Computed values

Task: estimate the r2SCAN result for an O atom (bonded to 2 Ga and 1 Zn; 3.07 Å from the defect) at an O vacancy (charge +2; the missing O was bonded to 2 In and 1 Ga; nearest metals In at 2.1 Å, In at 2.3 Å, Ga at 2.7 Å, Ga at 3.3 Å and Ga at 3.9 Å) in InGaZnO₄ in a low-density amorphous state at 4.75 g/cm³ (remark: not checked against measurements; a learned potential made the glass; without the cell's charged background, about 0.2 eV higher per unit of positive charge; with the core hole its sign may differ).
Answer: initial-state chemical shift of the O 1s binding energy from its mean in the defect-free film 0.13 eV and initial-state O 1s core-level binding energy shift relative to the same atom in the defect-free structure -0.09 eV

Q: What does r2SCAN give for an O vacancy (charge +2) in a-InGaZnO (In:Ga:Zn = 2:1:3) (remark: not checked against measurements; a learned potential made the glass; without the cell's charged background, about 0.2 eV higher per unit of positive charge; with the core hole its sign may differ; some sites include a lasting rearrangement of the glass)?
A: The ΔBE(O 1s) (initial state, with defect minus without for the same atoms, mean over O at r ≤ 4 Å from the defect, 8-site average) is 0.21 eV, the initial-state O 1s binding energy shift (averaged over O atoms within 4 Å of the defect, relative to the same atoms in the defect-free structure, minimum of 8 sites) is 0.11 eV and the highest of 8 per-site averages of the initial-state O 1s XPS binding energy shift for oxygen within 4 Å of the defect, with respect to the same atoms in its absence is 0.29 eV.

Task: estimate the r2SCAN result for an O atom (bonded to 4 In; 3.24 Å from the defect) at interstitial H (charge -1; as H on metal; nearest metals In at 1.8 Å, In at 2.0 Å, In at 2.4 Å, In at 3.2 Å and In at 3.6 Å) in amorphous In-Ga-Zn oxide (In:Ga:Zn = 4:1:1) (remark: not checked against measurements; a learned potential made the glass; the structure isn't a minimum in HSE06; usually not the lowest form at this charge; includes a lasting rearrangement of the glass; without the cell's charged background, about 0.2 eV higher per unit of positive charge; with the core hole its sign may differ).
Answer: initial-state chemical shift of the O 1s binding energy from its mean in the defect-free film 0.68 eV and initial-state O 1s core-level binding energy shift relative to the same atom in the defect-free structure -0.03 eV

Task: estimate the r2SCAN result for an O atom (bonded to 1 Ga and 3 Zn; 2.71 Å from the defect) at an O vacancy holding two H (charge +2; as one H on metal and a hydroxyl; the missing O was bonded to 1 In, 1 Ga and 2 Zn; nearest metals Zn at 1.8 Å, Zn at 2.0 Å, Ga at 2.2 Å, In at 2.9 Å and Zn at 3.3 Å) in a-InGaZnO (In:Ga:Zn = 2:1:2) (remark: not checked against measurements; a learned potential made the glass; without the cell's charged background, about 0.2 eV higher per unit of positive charge; with the core hole its sign may differ).
Answer: initial-state chemical shift of the O 1s binding energy from its mean in the defect-free film -0.19 eV and initial-state O 1s core-level binding energy shift relative to the same atom in the defect-free structure 0.25 eV

Task: estimate the r2SCAN result for an O atom (bonded to 1 In and 2 Zn; 3.12 Å from the defect) at an O vacancy holding one H (charge -1; as H on metal; the missing O was bonded to 1 In, 1 Ga and 2 Zn; nearest metals Zn at 1.9 Å, Ga at 1.9 Å, Zn at 2.4 Å, In at 3.2 Å and Ga at 3.4 Å) in a-InGaZnO (In:Ga:Zn = 3:1:2) (remark: not checked against measurements; a learned potential made the glass; it may ionize in a larger cell; metals trap two of the electrons, and in HSE06 such forms are almost never as stable as charge +1; without the cell's charged background, about 0.2 eV higher per unit of positive charge; with the core hole its sign may differ).
Answer: initial-state chemical shift of the O 1s binding energy from its mean in the defect-free film -0.57 eV and initial-state O 1s core-level binding energy shift relative to the same atom in the defect-free structure 0.20 eV

Task: estimate the r2SCAN result for an O atom (bonded to 2 In, 1 Ga and 1 Zn; 3.15 Å from the defect) at interstitial H (charge -1; as a hydroxyl; nearest metals In at 2.6 Å, In at 2.7 Å, In at 3.0 Å, Zn at 3.0 Å and In at 3.2 Å) in a-InGaZnO (In:Ga:Zn = 4:2:3) (remark: not checked against measurements; a learned potential made the glass; metals trap two of the electrons, and in HSE06 such forms are almost never as stable as charge +1; without the cell's charged background, about 0.2 eV higher per unit of positive charge; with the core hole its sign may differ).
Answer: initial-state chemical shift of the O 1s binding energy from its mean in the defect-free film 0.04 eV and initial-state O 1s core-level binding energy shift relative to the same atom in the defect-free structure 0.16 eV

Q: What does r2SCAN give for an O atom (bonded to 1 In and 4 Zn; to 4 Zn without the defect; 3.32 Å from the defect) at an O vacancy (charge +2; the missing O was bonded to 2 Ga and 1 Zn; nearest metals Zn at 2.6 Å, Ga at 3.0 Å, Zn at 3.1 Å, Ga at 3.1 Å and In at 3.1 Å) in a-InGaZnO (In:Ga:Zn = 1:1:4) (remark: not checked against measurements; a learned potential made the glass; includes a lasting rearrangement of the glass; without the cell's charged background, about 0.2 eV higher per unit of positive charge; with the core hole its sign may differ)?
A: The initial-state chemical shift of the O 1s binding energy from its mean in the defect-free film is 0.25 eV and the initial-state O 1s core-level binding energy shift relative to the same atom in the defect-free structure is 0.24 eV.

Task: estimate the r2SCAN result for an O atom (bonded to 4 In; 3.29 Å from the defect) at an O vacancy holding one H (charge -1; as H on metal; the missing O was bonded to 3 In and 1 Ga; nearest metals In at 1.8 Å, In at 2.4 Å, Ga at 2.6 Å, In at 3.5 Å and In at 3.6 Å) in a-InGaZnO (In:Ga:Zn = 2:1:1) (remark: not checked against measurements; a learned potential made the glass; it may ionize in a larger cell; metals trap two of the electrons, and in HSE06 such forms are almost never as stable as charge +1; includes a lasting rearrangement of the glass; without the cell's charged background, about 0.2 eV higher per unit of positive charge; with the core hole its sign may differ).
Answer: initial-state chemical shift of the O 1s binding energy from its mean in the defect-free film -0.23 eV and initial-state O 1s core-level binding energy shift relative to the same atom in the defect-free structure -0.21 eV

Q: What does r2SCAN give for an O atom (bonded to 3 Ga; 3.06 Å from the defect) at an O vacancy holding one H (charge -1; as H on metal; the missing O was bonded to 3 Ga; nearest metals Ga at 2.1 Å, Ga at 2.2 Å, Ga at 2.3 Å, Ga at 3.1 Å and Ga at 3.7 Å) in amorphous In-Ga oxide (In:Ga = 1:5) (remark: not checked against measurements; a learned potential made the glass; metals trap two of the electrons, and in HSE06 such forms are almost never as stable as charge +1; includes a lasting rearrangement of the glass; without the cell's charged background, about 0.2 eV higher per unit of positive charge; with the core hole its sign may differ)?
A: The initial-state chemical shift of the O 1s binding energy from its mean in the defect-free film is 0.00 eV and the initial-state O 1s core-level binding energy shift relative to the same atom in the defect-free structure is -0.20 eV.

Q: What does r2SCAN give for an O atom (bonded to 2 In and 2 Zn; to 3 In and 2 Zn without the defect; 2.65 Å from the defect) at an O vacancy holding one H (charge +1; as H on metal; the missing O was bonded to 3 In and 1 Zn; nearest metals In at 2.0 Å, In at 2.4 Å, In at 2.5 Å, Zn at 2.9 Å and In at 3.4 Å) in a-InGaZnO (In:Ga:Zn = 5:1:3) (remark: not checked against measurements; a learned potential made the glass; the structure isn't a minimum in HSE06; without the cell's charged background, about 0.2 eV higher per unit of positive charge; with the core hole its sign may differ)?
A: The initial-state chemical shift of the O 1s binding energy from its mean in the defect-free film is 0.11 eV and the initial-state O 1s core-level binding energy shift relative to the same atom in the defect-free structure is 0.28 eV.

Task: estimate the r2SCAN result for an O atom (bonded to 3 Ga; 2.81 Å from the defect) at an O vacancy holding one H (charge +1; as H on metal; the missing O was bonded to 3 Ga; nearest metals Ga at 1.7 Å, Ga at 1.8 Å, Ga at 2.4 Å, Ga at 3.0 Å and Ga at 3.1 Å) in amorphous Ga2O3 (remark: not checked against measurements; a learned potential made the glass; includes a lasting rearrangement of the glass; without the cell's charged background, about 0.2 eV higher per unit of positive charge; with the core hole its sign may differ).
Answer: initial-state chemical shift of the O 1s binding energy from its mean in the defect-free film 0.24 eV and initial-state O 1s core-level binding energy shift relative to the same atom in the defect-free structure 0.26 eV